Calculated properties

Formula, Case, Theory, Remark, Result
interfacial Ga at coincident Mo(110)/Ru(0001), "Γ = 1/1.05 atoms/nm², 15:16 interface supercell, twisted by 24.7°, Ru lattice strained 3% and 0.9%", DFT-PBEsol, "not checked against measurements; an idealized interface, with no sites tried inside the Ru", segregation energy from a substitutional site in bulk Mo (negative if bound) (most stable site) -0.43 eV
vanadium at the Σ5 (310)[001] symmetric tilt grain boundary in bcc molybdenum, solute concentration at the boundary of 1 atom/0.78 nm², RPBE, the same calculation in r2SCAN missed its lab check, segregation energy from a substitutional site in bulk Mo (negative if bound) (most stable site) 0.05 eV
Ir-segregated Mo(001)/TiN(001) coincidence interface, "substituting on the most compressed Mo site, one solute atom per 0.79 nm², matched at 8:9 surface cells, rotated by 45°, TiN strained by -0.7% and -0.7%", DFT (r2SCAN), "not checked against measurements; an idealized interface, with no sites tried inside the TiN", segregation energy from a substitutional site in bulk Mo (negative if bound) -0.80 eV
interfacial Ar in Mo(110)/bcc Ta(110) matched in a coincidence cell, "most open Mo site, substitutional, solute density 1 per 0.63 nm², matching ratio 9:8 surface cells, θ = 19.5°, Ta strain of 1.1% and 1.1%", DFT (r2SCAN), "not checked against measurements; an idealized interface, with no sites tried inside the Ta; an atom of the conductor has entered the other material", segregation energy from a substitutional site in bulk Mo (negative if bound) -1.36 eV
P at the CSL interface of Mo(110) with two graphene layers, "one solute per 1.12 nm² of interface, 16:22 surface-cell match, rotation angle 6.2°, graphene under -0.1% and -2.6% in-plane strain", r²SCAN+rVV10, "not checked against measurements; an idealized interface, with no sites tried inside the graphene", segregation energy from a substitutional site in bulk Mo (negative if bound) (most stable site) -1.96 eV
Hf at the coincidence interface of Mo(110) with β-Si3N4(0001), "most stable interstitial site, one solute atom per 1.05 nm², matched at 15:2 surface cells, rotated by 19.5°, Si3N4 strained by 3.6% and 1.5%", DFT (r2SCAN), "not checked against measurements; an idealized interface, with no sites tried inside the Si3N4", segregation energy from a substitutional site in bulk Mo (negative if bound) -0.81 eV
Nb at the Mo(110)/TaN(0001) coincidence interface with N-terminated WC-type TaN, "substituting on the most compressed Mo site, one solute atom per 1.05 nm², matched at 15:14 surface cells, rotated by 0.4°, TaN strained by 1.4% and -0.7%", DFT (r2SCAN), "not checked against measurements; an idealized interface, with no sites tried inside the TaN", segregation energy from a substitutional site in bulk Mo (negative if bound) -0.54 eV